{"compound": "orthorhombic Mg₃Rh₂Ir", "space_group": "Cmmm", "method": "PET-OMat-S (machine-learned potential)", "G_Hill [GPa]": 59.44, "Young's modulus (Voigt–Reuss–Hill average) [GPa]": 153.3, "Hill-averaged Poisson ratio": 0.289, "longitudinal acoustic velocity (polycrystalline average) [km s⁻¹]": 4.835, "shear sound speed (polycrystalline) [km s⁻¹]": 2.633, "Debye temperature from elastic constants [K]": 353.0}
{"compound": "tetragonal Ta₃FeRh₂", "space_group": "P4/mmm", "method": "LDA", "remark": "doubtful: it includes the strain energy of another functional's geometry", "enthalpy of formation [eV atom⁻¹]": -0.35}
{"compound": "tetragonal Sr₃Sc₂O₅Se", "space_group": "P4/mmm", "method": "r²SCAN", "remark": "doubtful", "directionally averaged hole effective mass (harmonic mean) [m0]": 1.028}
{"compound": "rhombohedral Na₂SnTeO₆", "space_group": "R3", "system": "+2% axial strain in the [0001] direction", "method": "r²SCAN", "lattice parameter a [Å]": 5.333, "unit-cell edge length c [Å]": 16.11, "density ρ [g/cm^3]": 4.874, "mean distance to the closest neighbouring atom [Å]": 2.030, "shortest Te nearest-neighbour distance [Å]": 1.931, "distance from Te to its farthest first-shell neighbor [Å]": 1.956}
{"compound": "Ni2AuZn3", "space_group": "P4/mmm", "method": "HSE06", "enthalpy of formation [eV atom⁻¹]": -0.24}
{"compound": "tetragonal In₄AuCu", "space_group": "I422", "method": "r²SCAN", "density of states within about 0.2 eV of the Fermi energy [states/eV per atom]": 0.370}
{"compound": "trigonal Mg₃Cu₂ZnSi₂", "space_group": "P3m1", "system": "at the lattice parameters of Mg₃Ir₂ZnSi₂", "method": "PBEsol", "density of states within about 0.2 eV of the Fermi energy [states/eV per atom]": 0.302}
{"compound": "orthorhombic ScSi₂", "space_group": "Cmcm", "method": "rev-vdW-DF2", "enthalpy of formation [eV atom⁻¹]": -0.53}
{"compound": "monoclinic ordered V₅In₀.₅Ga₀.₅", "space_group": "C2/m", "system": "under biaxial strain of -2% in the (100) plane", "method": "HSE06", "calculated bandgap [eV]": 0.00}
{"compound": "Cu2HgSnS4", "space_group": "I-42m", "system": "+2% uniaxial strain along [110]", "method": "r²SCAN+SOC", "volume [Å³/atom]": 21.4}
{"compound": "tetragonal Ga₂S₂Te", "space_group": "I4₁md", "method": "HSE06", "enthalpy of formation [eV atom⁻¹]": -0.68}
{"compound": "Mg2Zn2S3Te", "space_group": "Amm2", "system": "at 4 GPa", "method": "revTPSS", "calculated lowest direct bandgap [eV]": 1.280}